compound	space group	system	theory	remark	result
non-crystalline SiO2 with 1 mol of OH per 6 mol of Si (simulation cell Si36O75H6)	-	one HF molecule, static geometry at the minimum-energy site of one simulation cell, centre 2.38 Å from the closest atom of the guest-free glass, closest contact H···O = 1.56 Å	r2SCAN+rVV10	the glass is a bond-switching model	ω_harm of the guest (highest mode, fixed host) 3090 cm⁻¹; ω_harm of the guest (2nd highest mode, fixed host) 990 cm⁻¹; harmonic wavenumber ν̃ of the 3rd highest guest mode in a rigid glass matrix 800 cm⁻¹; guest harm. vib. freq. (4th highest, glass fixed) 240 cm⁻¹; guest harm. vib. freq. (5th highest, glass fixed) 170 cm⁻¹; guest harm. vib. freq. (6th highest, glass fixed) 80 cm⁻¹
free-standing InSe monolayer with an C adatom	-	-	HSE	-	favoured charge state q for EF in the middle of the gap 0.00 e; highest stable charge state 1 e; lowest accessible stable charge state q -1 e
amorphous indium-zinc oxide (2:1 In:Zn)	-	In atom (bonded to 5 O; 3.94 Å from the defect) at an O vacancy (charge +2; the missing O was bonded to 1 In and 3 Zn; nearest metals Zn at 2.0 Å, Zn at 2.0 Å, Zn at 2.3 Å, In at 2.7 Å and In at 3.3 Å)	r²SCAN	such values missed their lab check, which had only other elements; a learned potential made the glass	C_Q(¹¹⁵In) -269 MHz; electric field gradient asymmetry parameter 0.41
fluorine incorporated in place of oxygen in an amorphous In-Zn-O network (In-to-Zn ratio of 1 to 1)	-	O site, host d(O–In) = 2.10, 2.14, 2.17, 2.18 Å, EF = E_CBM, μ = ½E(F2) and ½E(O2)	HSE06 (relaxed in HSE06)	a learned potential made the glass; not checked against measurements; one site in one model	formation energy of the defect in the +1 charge state -1.03 eV; formation energy of the defect in the -1 charge state 1.35 eV
α-cristobalite SiO2(101) with 4.9 Q³ silanols/nm²	-	surface O atom (bonded to H and Si, and to Al of the adsorbate; 0.1 Å above the adsorbate-free surface's top heavy atom) beside intact adsorbed AlMe2(OiPr), 0.61 nm⁻² coverage	r2SCAN ΔSCF on r2SCAN+rVV10 geometries	its lab check passed, but had no case like this	O 1s core-electron binding energy (CEBE) from the adsorbate-free substrate's vacuum level on a scale anchored to one measured line 539.93 eV; O 1s BE shift from the substrate signal 1.96 eV; initial-state contribution to the O 1s core-level shift relative to the substrate peak 1.63 eV; O 1s XPS shift due to final-state effects, measured from the substrate's own peak 0.33 eV
gas-phase ion-pair formation e⁻ + ZnMe(SH) → Zn(SH)⁻ + CH3⁺ + e⁻	-	-	r2SCAN-D4//ωB97X-D3(BJ)	not checked against measurements	0 K thermochemical limit for the reaction 11.43 eV
Zn5Ca	P6/mmm	r²SCAN geometry	r2SCAN + Boltzmann transport with a constant mean free path	this method missed its lab check	ordinary RH at 295 K (H ∥ a, low-field limit, negative if electron-like) 1.72 ×10⁻¹⁰ m³/C; low-field ordinary Hall coeff. (295 K, B ∥ c, n-type negative) 0.474 ×10⁻¹⁰ m³/C; direction-averaged ordinary low-field Hall coefficient RH at 295 K (negative for electrons) 1.31 ×10⁻¹⁰ m³/C
thermal ALD of CoAl on Al/Co-terminated CoAl(110) from Co(acac)2, then AlCl3, then H2	-	doses: 10 Pa for 2 s then 100 Pa for 10 s then 100 Pa for 10 s, with 5 s purges, acac: acetylacetonate	a mean-field microkinetic model on optB88-vdW//rev-vdW-DF2 (worse than guessing on published processes)	this model missed its lab check; the model has no sink for the precursor's carbon, so any that stays limits growth; no growth of CoAl, with solid Al2O3 favoured; that may be false, as this functional puts deposition too far uphill; not yet steady	net areal density of Al atoms added per cycle at 300 °C 0.00 atoms/nm²; net areal density of Co atoms added per cycle at 300 °C 0.011 atoms/nm²; net areal density of Al atoms added per cycle at 400 °C -0.0077 atoms/nm²; net areal density of Co atoms added per cycle at 400 °C 0.083 atoms/nm²